DFT results

Q: What does r²SCAN+rVV10 give for cubic CeNaRb<sub>2</sub>At<sub>6</sub> (No. 225)?
A: The nearest-neighbour bond length d(Na–At) is 3.12 Å, the nearest-neighbour bond length d(Ce–At) is 3.18 Å and the nearest-neighbour bond length d(Rb–At) is 4.45 Å.